Compound  Symmetry  Case  Theory  Remark  Result
reaction Hf(SH)₂(g) + e⁻ → Hf(SH)(g) + SH⁻(g)  -  -  r2SCAN-D4//ωB97X-D3(BJ)  not checked against measurements  thermochemical threshold energy at 0 K 1.93 eV
wurtzite GaN  -  Zn_Ga, charge -1, atom: Ga with 4 N at 1.91 to 1.96 Å, 3.2 Å from the defect  r2SCAN  -  Bader charge of Ga (ground state) 1.61 e; change in the Bader charge of Ga (from the perfect crystal) 0.00 e
clean TiN(100)  -  ordered monolayer of the thiol C10H5F17S (R-SH → RS* + ½ H2, R = 1H,1H,2H,2H-perfluorodecyl), 2.8 molecules/nm², 1 per cell  rev-vdW-DF2  this kind of calculation missed its lab check; such changes were mostly too negative  change in work function on coating 1.51 eV
Ba2Nb5O9  P4/mmm  r2SCAN structure  PBEsol + Boltzmann transport with a constant mean free path  the same calculation in r2SCAN missed its lab check; so anisotropic that a polycrystal's value can lie far from the mean  ordinary weak-field Hall coefficient at 295 K (negative if electron-like) (field along a) -2.98 ×10⁻¹⁰ m³/C; ordinary weak-field Hall coefficient at 295 K (negative if electron-like) (field along c) -4.71 ×10⁻¹⁰ m³/C; ordinary weak-field Hall coefficient at 295 K (negative if electron-like) (averaged over directions) -3.56 ×10⁻¹⁰ m³/C
zinc blende AlAs  F4̄3m  H_As, charge state +2, off-center H, free-carrier scattering neglected, defect concentration 1×10²⁰ cm⁻³  PBEsol (partly with r2SCAN force constants) + T-matrix and Boltzmann transport  the same calculation in r2SCAN missed its lab check on dopants that give free carriers; the defect's scattering is probably a little low  lattice thermal conductivity at 300 K (free paths limited by boundaries to 20 nm) 4.96 W/(m K); lattice thermal conductivity at 300 K (free paths limited by boundaries to 100 nm) 8.42 W/(m K); lattice thermal conductivity at 300 K (free paths limited by boundaries to 1000 nm) 13.2 W/(m K)
gas-phase dissociation Mg(thd)⁻ → Mg + thd⁻  -  thd: 2,2,6,6-tetramethyl-3,5-heptanedionato  ωB97M-V//ωB97X-D3(BJ)  not checked against measurements  dissociation energy at 0 K 1.09 eV
low-density amorphous structure of InGaZnO₄ at 5.53 grams per cubic centimetre  -  Zn atom (neighbours O at 1.99, 1.99 and 2.03 Å; H at 1.76 Å; nearest metal Ga at 2.89 Å; 1.76 Å from the defect) at an O vacancy holding one H (charge +1; as H on metal; the missing O was bonded to 3 In and 1 Zn; nearest metals In at 1.8 Å, In at 2.5 Å, In at 2.8 Å, In at 2.9 Å and Zn at 3.0 Å)  HSE06 ΔSCF on r2SCAN geometries  not checked against measurements; a learned potential made the glass; without the cell's charged background, about 0.2 eV higher per unit of positive charge  core-level Zn 2p binding-energy shift (relative to its element's mean in the defect-free film) 0.50 eV
cleavage of bromine from surface-bound SiBrI, with SiI and Br both staying adsorbed, on NbSi₂(101̄2) terminated by silicon  -  -  harmonic transition-state theory on r2SCAN+rVV10//rev-vdW-DF2  the same calculation in rev-vdW-DF2 missed its lab check on barriers; a pose with a barely broken bond is lower  log10 of the backward rate constant in s⁻¹ (300 °C, per site at unit coverages) 2.1
amorphous Ta₂O₅ at a coverage of 4.7 OH/nm² after conversion of one O-H* site to O-Ru(EtCp)* by Ru(EtCp)₂ with release of EtCpH  -  reaction Ru(EtCp)* + H2 → RuH* + EtCpH, in-plane cell area 1.27 nm²  HSE06-D3(BJ)//r2SCAN+rVV10  not checked against measurements; a lower path may exist; one patch of a glass that a learned potential made; the adsorbed molecule has a nearly broken bond; the saddle covers only part of the step; the slab has a lower form  activation barrier (from the adsorbed state) 1.49 eV
asymmetric 45° grain boundary (11 -2 -9 -8)/(-3 10 -7 -12) in hcp Ru  -  -  PBEsol  not checked against measurements  grain boundary energy 2.35 J/m²
MoOF adsorbate on Mo(110)  -  -  r2SCAN+rVV10//rev-vdW-DF2  the same calculation in rev-vdW-DF2 missed its lab check on binding energies  harmonic free energy of adsorption at 10 Pa (200 °C) -4.15 eV; harmonic free energy of adsorption at 10 Pa (300 °C) -3.86 eV; harmonic free energy of adsorption at 10 Pa (400 °C) -3.58 eV
amorphous SiO₂ surface with an OH density of 4.1 nm⁻²  -  reaction [C4H10O3P]* + Mo(CO)6 → [C4H10O3P]Mo(CO)5* + CO at a full inhibitor layer of butylphosphonic acid (bound by BuPO3H2 + OH* → PC4H10O3* + H2O; 3.4 per nm²), in-plane cell area 1.45 nm²  rev-vdW-DF2//r2SCAN+rVV10  not checked against measurements; one patch of a glass that a learned potential made; the slab has a lower form  reaction energy (from the separated reactants to the adsorbed products) 0.65 eV
Ge substituting for one Pt atom at a depth of 1.0 Å in Si-terminated PtSi(011)  -  lattice constants ordered b < a < c, germanium displaced from the site upon relaxation  RPBE on rescaled rev-vdW-DF2 geometries  the same calculation in rev-vdW-DF2 missed its lab check on pure metals  substitution energy (Ge taken from solid Ge, Pt returned to solid Pt) 1.78 eV; segregation energy (from the like site 4.0 Å deep, negative if this site is favored) -1.33 eV
the reaction H2O* + Cl* → HCl* + OH* on W(110)  -  -  rev-vdW-DF2  this method missed its lab check  activation barrier from the separately adsorbed reactants 1.48 eV
fluorinated wurtzite ZnO(10-10), with 11.9 F per nm²  -  Cl atom (in ClMoO2; bonded to Mo) of reacted MoO2Cl2 (split into ClMoO2 (on F, O and Zn) and Cl (on Zn)), coverage 0.75 per nm²  r2SCAN+rVV10  the surface is metastable, as it has a lower form; other products may be lower  bond length Cl-Mo 2.28 Å; height above the adsorbate-free surface's top heavy atom 0.9 Å
w-AlN:Sc with Sc at 27.1% of cation sites  -  cell and ions relaxed to zero stress, single Al₃₅Sc₁₃N₄₈ SQS cell  LDA  the same calculation in r2SCAN+rVV10 missed its lab check  electromechanical coupling kt² 19.9 %